At the hybrid DFT (HSE06) level, a CaBiO2Cl(001) slab [#11] (film thickness 14.9 Å) shows an electron affinity of 0.84 eV.
At the DFT (r2SCAN) level, a CdGaAsS(11-20) slab [#160] (film thickness 12.1 Å) shows an electron affinity of 3.95 eV.
According to hybrid DFT (HSE06), Sb_S (site 1 of 2) in a sheet of ZrS2Br2 (8.33% Sb substitution) (remark: doubtful) has an electron affinity of 4.81 eV.
At the v2-sregTM level, a sheet of titanium tin sulfide (TiSn2S6) [#162] (layer number N = 1) shows an electron affinity of 6.20 eV.
According to DFT (r2SCAN), a (101) film of platinum telluride (PtTe) (~14 Å thick, outermost Te replaced by Se) has an electron affinity of 5.11 eV.
At the DFT (r2SCAN) level, a sheet of SbSeCl [P3m1] (1 layer) (remark: doubtful) shows an electron affinity of 4.41 eV.
At the vdW-DF2 level, the (110) facet of beryllium thallium chloride (BeTlCl3) [#12] (film thickness 13.6 Å) shows an electron affinity of 3.07 eV.
According to rev-vdW-DF2, an InHBr(001) slab [#12] (film thickness 4.5 Å) has an electron affinity of 2.66 eV.
According to WC, the (11-20) facet of cesium manganese vanadium chloride (CsMnVCl6) [#149] (film thickness 9.5 Å) has an electron affinity of 5.25 eV.
According to r2SCAN+SOC, a La3NPBi(010) slab [#11] (film thickness 8.6 Å) has an electron affinity of 2.22 eV.
According to DFT (PBEsol), a (11-20) film of SrAlSiH (roughly 8 angstroms thick) has an electron affinity of 3.57 eV.
According to HLE17, the (11-20) facet of potassium copper cobalt hydride (K2CuCoH6) [#164] (film thickness 8.3 Å) has an electron affinity of 2.96 eV.
At the WC level, the (11-20) facet of sodium silver thallium selenide (NaAg2TlSe2) [#164] (film thickness 11.1 Å) shows an electron affinity of 4.15 eV.
At the HSE12s level, a Bi2Se2Te(100) slab [#71] (film thickness 10.6 Å) shows an electron affinity of 4.58 eV.
At the HSE12s level, a neutral Sn vacancy in a sheet of Cu2SnCl6 (36-atom cell) shows an electron affinity of 5.39 eV.
According to DFT (r2SCAN), a Cd2HgS2Te(100) slab [#119] (film thickness 8.6 Å) has an electron affinity of 4.39 eV.
According to DFT-LDA, the (010) facet of cesium palladium chloride (CsPdCl3) [#72] (film thickness 13.6 Å) has an electron affinity of 4.30 eV.
According to hybrid DFT (HSE06), the (101) facet of iron indium sulfide (FeIn2S4) [#121] (film thickness 9.9 Å) (remark: doubtful) has an electron affinity of 4.67 eV.
At the vdW-DF level, an ordered Ge0.8Si0.2(100) slab [#12] (11.5 Å film with H-terminated surfaces) shows an electron affinity of 3.59 eV.
At the TASK level, a sheet of ordered MoTeSe0.5S0.5 (remark: doubtful) shows an electron affinity of 3.65 eV.
At the hybrid DFT (HSE06) level, the (10-10) facet of cesium nickel iodide (CsNiI3) [#194] (film thickness 13.7 Å) (remark: not the ground state) shows an electron affinity of 2.98 eV.
At the hybrid DFT (HSE06) level, the (010) facet of copper cadmium indium selenide (CuCd2InSe4) [#8] (film thickness 6.3 Å) shows an electron affinity of 4.01 eV.
At the DFT (PBEsol) level, a (11-20) film of ordered Ba0.8Ca0.2Te (film thickness ~10 Å, {110}-oriented with respect to the parent cubic axes) shows an electron affinity of 2.62 eV.
At the MS-B86bl level, a (001) film of Sr2SbBr (film thickness ~10 Å, {100}-oriented with respect to the parent cubic axes) shows an electron affinity of 2.39 eV.